- LaTaN3 in Cm, monoclinic: r2SCAN meta-GGA rms displacement of N along the a axis at 298 K 0.073 angstrom, u_rms(N) along b at 298 K 0.070 angstrom, N c-axis RMS displacement at 298 K 0.079 angstrom
- K2Zn2Si8O19 in C2: r2SCAN meta-GGA rms displacement of Si along the a axis at 298 K 0.077 angstrom, u_rms(Si) along b at 298 K 0.083 angstrom, Si c-axis RMS displacement at 298 K 0.079 angstrom, rms displacement of O along the a axis at 298 K 0.113 angstrom, u_rms(O) along b at 298 K 0.116 angstrom, O c-axis RMS displacement at 298 K 0.117 angstrom
- AgMnInTe3 in Cm, monoclinic: r2SCAN+rVV10 rms displacement of Ag along the a axis at 298 K 0.182 angstrom, u_rms(Ag) along b at 298 K 0.188 angstrom, Ag c-axis RMS displacement at 298 K 0.187 angstrom, rms displacement of Mn along the a axis at 298 K 0.147 angstrom, u_rms(Mn) along b at 298 K 0.152 angstrom, Mn c-axis RMS displacement at 298 K 0.146 angstrom
- Zn4MnSe4S in Imm2, orthorhombic: r2SCAN meta-GGA rms displacement of Zn along the a axis at 298 K 0.114 angstrom, u_rms(Zn) along b at 298 K 0.113 angstrom, Zn c-axis RMS displacement at 298 K 0.117 angstrom, rms displacement of Mn along the a axis at 298 K 0.115 angstrom, u_rms(Mn) along b at 298 K 0.116 angstrom, Mn c-axis RMS displacement at 298 K 0.112 angstrom
- MgZnSn2As4 in I-4, tetragonal: r2SCAN+rVV10 As c-axis RMS displacement at 298 K 0.102 angstrom, square root of the mean-square displacement (MSD) of As along an axis normal to c at 298 K 0.102 angstrom
- CdZn2Se3 in Cc, monoclinic: r2SCAN+rVV10 rms displacement of Se along the a axis at 298 K 0.106 angstrom, u_rms(Se) along b at 298 K 0.105 angstrom, Se c-axis RMS displacement at 298 K 0.107 angstrom
- BaAu2GeS4 in C2221, orthorhombic: r2SCAN meta-GGA rms displacement of Ba along the a axis at 298 K 0.160 angstrom, u_rms(Ba) along b at 298 K 0.130 angstrom, Ba c-axis RMS displacement at 298 K 0.140 angstrom, rms displacement of Au along the a axis at 298 K 0.111 angstrom, u_rms(Au) along b at 298 K 0.135 angstrom, Au c-axis RMS displacement at 298 K 0.140 angstrom
- Pd3S2 in R32, rhombohedral: r2SCAN meta-GGA Pd c-axis RMS displacement at 298 K 0.086 angstrom, square root of the mean-square displacement (MSD) of Pd along an axis normal to c at 298 K 0.090 angstrom, S c-axis RMS displacement at 298 K 0.084 angstrom, square root of the mean-square displacement (MSD) of S along an axis normal to c at 298 K 0.084 angstrom
- Cu2ZnIn2S5 in Cm, monoclinic: r2SCAN meta-GGA rms displacement of Cu along the a axis at 298 K 0.130 angstrom, u_rms(Cu) along b at 298 K 0.126 angstrom, Cu c-axis RMS displacement at 298 K 0.136 angstrom, rms displacement of Zn along the a axis at 298 K 0.112 angstrom, u_rms(Zn) along b at 298 K 0.111 angstrom, Zn c-axis RMS displacement at 298 K 0.112 angstrom
- MgFeTeO6 in P312, trigonal: r2SCAN+U O c-axis RMS displacement at 298 K 0.079 angstrom, square root of the mean-square displacement (MSD) of O along an axis normal to c at 298 K 0.076 angstrom
- NbV3O8 in Cm, monoclinic: r2SCAN+U rms displacement of O along the a axis at 298 K 0.081 angstrom, u_rms(O) along b at 298 K 0.087 angstrom, O c-axis RMS displacement at 298 K 0.084 angstrom
- Ag4HgGe2S7 in Cc, monoclinic: r2SCAN meta-GGA rms displacement of Ag along the a axis at 298 K 0.192 angstrom, u_rms(Ag) along b at 298 K 0.219 angstrom, Ag c-axis RMS displacement at 298 K 0.190 angstrom, rms displacement of Hg along the a axis at 298 K 0.164 angstrom, u_rms(Hg) along b at 298 K 0.197 angstrom, Hg c-axis RMS displacement at 298 K 0.231 angstrom
- Ag2CdSiSe2S2 in C2, monoclinic: r2SCAN meta-GGA rms displacement of S along the a axis at 298 K 0.125 angstrom, u_rms(S) along b at 298 K 0.130 angstrom, S c-axis RMS displacement at 298 K 0.131 angstrom
- IrO2F in Cc: r2SCAN meta-GGA rms displacement of Ir along the a axis at 298 K 0.051 angstrom, u_rms(Ir) along b at 298 K 0.056 angstrom, Ir c-axis RMS displacement at 298 K 0.055 angstrom, rms displacement of O along the a axis at 298 K 0.076 angstrom, u_rms(O) along b at 298 K 0.083 angstrom, O c-axis RMS displacement at 298 K 0.082 angstrom
- ThFeAsN in P4/nmm, tetragonal: r2SCAN meta-GGA N c-axis RMS displacement at 298 K 0.087 angstrom
- PbGa2O4 in Ama2, orthorhombic: r2SCAN meta-GGA rms displacement of Pb along the a axis at 298 K 0.114 angstrom, u_rms(Pb) along b at 298 K 0.091 angstrom, Pb c-axis RMS displacement at 298 K 0.101 angstrom, rms displacement of Ga along the a axis at 298 K 0.088 angstrom, u_rms(Ga) along b at 298 K 0.086 angstrom, Ga c-axis RMS displacement at 298 K 0.077 angstrom
- GeO2 in Ama2, orthorhombic: r2SCAN meta-GGA rms displacement of Ge along the a axis at 298 K 0.094 angstrom, u_rms(Ge) along b at 298 K 0.095 angstrom, Ge c-axis RMS displacement at 298 K 0.098 angstrom, rms displacement of O along the a axis at 298 K 0.127 angstrom, u_rms(O) along b at 298 K 0.130 angstrom, O c-axis RMS displacement at 298 K 0.123 angstrom
- Na2ZnSn2S6 in Fdd2, orthorhombic: r2SCAN+rVV10 rms displacement of Sn along the a axis at 298 K 0.108 angstrom, u_rms(Sn) along b at 298 K 0.121 angstrom, Sn c-axis RMS displacement at 298 K 0.135 angstrom, rms displacement of S along the a axis at 298 K 0.133 angstrom, u_rms(S) along b at 298 K 0.138 angstrom, S c-axis RMS displacement at 298 K 0.141 angstrom
- MnAl2Se2S2 in C2, monoclinic: r2SCAN meta-GGA rms displacement of Se along the a axis at 298 K 0.107 angstrom, u_rms(Se) along b at 298 K 0.108 angstrom, Se c-axis RMS displacement at 298 K 0.101 angstrom, rms displacement of S along the a axis at 298 K 0.097 angstrom, u_rms(S) along b at 298 K 0.106 angstrom, S c-axis RMS displacement at 298 K 0.106 angstrom
- AgAlSnSe4 in I-4, tetragonal: r2SCAN+rVV10 Se c-axis RMS displacement at 298 K 0.123 angstrom, square root of the mean-square displacement (MSD) of Se along an axis normal to c at 298 K 0.122 angstrom
- MgAl2Te3Se in P1, triclinic: r2SCAN+rVV10 rms displacement of Te along the a axis at 298 K 0.114 angstrom, u_rms(Te) along b at 298 K 0.116 angstrom, Te c-axis RMS displacement at 298 K 0.118 angstrom, rms displacement of Se along the a axis at 298 K 0.118 angstrom, u_rms(Se) along b at 298 K 0.115 angstrom, Se c-axis RMS displacement at 298 K 0.108 angstrom
- MnIn2Se2S2 in C2, monoclinic: r2SCAN+rVV10 rms displacement of Se along the a axis at 298 K 0.118 angstrom, u_rms(Se) along b at 298 K 0.123 angstrom, Se c-axis RMS displacement at 298 K 0.114 angstrom, rms displacement of S along the a axis at 298 K 0.113 angstrom, u_rms(S) along b at 298 K 0.120 angstrom, S c-axis RMS displacement at 298 K 0.124 angstrom
- CaP2N4 in Cc, monoclinic: r2SCAN meta-GGA rms displacement of N along the a axis at 298 K 0.070 angstrom, u_rms(N) along b at 298 K 0.078 angstrom, N c-axis RMS displacement at 298 K 0.072 angstrom
- Sr3V2O3S4 in P63, hexagonal: r2SCAN meta-GGA S c-axis RMS displacement at 298 K 0.094 angstrom, square root of the mean-square displacement (MSD) of S along an axis normal to c at 298 K 0.114 angstrom